## Al4N3P (P-43m)
GGA-PBEsol results
lowest optical phonon frequency at Γ (imaginary shown as negative): 236.3 cm^-1
direction-averaged lattice contribution to the thermal conductivity at 300 K: 64.85 W/mK
average lattice thermal conductivity of the isotopically pure crystal at 300 K: 64.86 W/mK

## InGaAl3As5 (Imm2)
GGA-PBEsol results
remark: doubtful
average ε_∞: 11.20
n_avg (long-wavelength limit, mean over directions): 3.346

## Sn8SSe6Te (Cmmm)
GGA-PBEsol results
incompressibility: 55 GPa

## LaH2I (P-3m1), applied [11-20]–[0001] shear of +1.8%
HSE06+BSE results
refractive index at 589 nm including excitonic effects: 2.562

## TiIr (Cmmm)
HSE06 results
ΔH_f: -1.06 eV atom⁻¹

## L10 NiFe (P4/mmm), -1.5% uniaxial strain along [100]
HSE06 results
density of states within about 0.2 eV of the Fermi energy: 0.272 states/eV per atom
spin polarization near the Fermi level: -23.38 %
highest spin magnetic moment among all atomic sites: 3.413 μ_B
strain energy: 2.388 meV/atom
uniaxial stress (+ tensile, − compressive): -4.381 GPa
expt.: unstrained Fe0.5Ni0.5 (alloy, Fm-3m): ordered moment = 2.6 μB (for Fe, neutron diffraction and magnetometry)

## LaCu4 (I4/mmm)
r2SCAN+D4+SOC results
remark: doubtful: it includes the strain energy of another functional's geometry
ΔH_f: -0.02 eV atom⁻¹

## Ga2AlB2As5 (Cm)
HSE06 results
theoretical direct gap E_g,dir: 1.107 eV

## KClF6 (R-3), ε = +2.25% along [11-20], all other strain components zero
GGA-PBEsol results
remark: without LO-TO splitting
ω_max(Γ): 584 cm^-1

## Nb11Os (Immm)
r²SCAN results
density of states within about 0.4 eV of the Fermi energy: 1.078 states/eV per atom

## B2SbAs (P-4m2)
WC results
theoretical band gap: 0.75 eV

## Cd2GeSn3Se6 (C2/m)
HISS results
atomic volume: 24.8 A^3/atom

## Ag3AuInSn (P3m1)
HSE06 results
atomic volume: 19.8 A^3/atom

## BaLa2Fe (R3m)
GGA-PBEsol results
ΔH_f: 0.16 eV atom⁻¹

## Zn3PI3 (Pm)
r²SCAN results
remark: without LO-TO splitting
ω_max(Γ): 380 cm^-1

## potassium metaphosphate (KPO3) (R3m)
SevenNet-0 (machine-learned potential) results
elastic constant C44: 2.94 GPa
Poisson's ratio (Hill): 0.345
longitudinal sound speed in the polycrystalline material: 2.811 km/s
transverse elastic wave velocity in the polycrystal: 1.368 km/s
Debye temperature Θ_D from the average sound velocity: 172.6 K

## WCu3Al4 (Cmmm)
HSE06 results
remark: without LO-TO splitting
ω_max(Γ): 337 cm^-1

## MgCdSi2Sb3As (P1)
r2SCAN+rVV10 results
remark: doubtful: it includes the strain energy of another functional's geometry
mixing energy relative to MgCdSi2As4 and MgCdSi2Sb4 in the I-4 structure: 11.84 meV/atom

## Ag3VTe4 (P-43m)
PET-OMat-S (machine-learned potential) results
ΔH_f: -0.18 eV atom⁻¹

## MnGa4 (Pnnm)
r²SCAN results
remark: not the ground state; doubtful: it relaxed to a cell whose proportions differ from the given one's by over 8%
atomic volume: 18.6 A^3/atom

## ScAu5 (P-62m)
HISS results
lowest optical phonon frequency at Γ (imaginary shown as negative): 50.67 cm^-1

## AlNb4 (C2/m)
r²SCAN results
theoretical band gap: 0.00 eV

## AgMn2TlTe4 (I-42m)
HSE06 results
net magnetization: 0.00 Bohr magnetons per atom

## Zr6CN5 (P-3m1)
LDA results
atomic volume: 11.8 A^3/atom

## Fe6ZnGe (P4/mmm), biaxial ε_∥ = +1.6%, (001) plane
GGA-PBEsol results
net magnetization: 1.72 Bohr magnetons per atom

## MgTe (F-43m), +1.6% biaxial strain in the (001) plane, other dimensions held
GGA-PBEsol results
static ε_r: 8.1
expt.: unstrained MgTe (β, wurtzite, P63mc): static permittivity = 6.1

## magnesium hexafluorostannate (MgSnF6) (Fm-3m)
HSE06+BSE results
binding energy of the first direct exciton: 2.636 eV
energy of the first bright exciton: 5.668 eV
refractive index at 589 nm including excitonic effects: 1.430

## AgSn3 (P4/mmm)
PBEsol+D3(BJ) results
remark: doubtful: it includes the strain energy of another functional's geometry
ΔH_f: -0.04 eV atom⁻¹

## TiMo5 (Cmmm)
HSE06 results
atomic volume: 15.4 A^3/atom

## Ag2ZnGeSe2Te2 (C2)
LDA results
remark: without LO-TO splitting
ω_max(Γ): 248 cm^-1

## ZnZrPbO5 (P-1)
r²SCAN results
static ε_r: 29.9

## CaBiS2Br (C2/m)
LDA results
reciprocal of the direction-averaged inverse hole effective mass: 2.420 m_e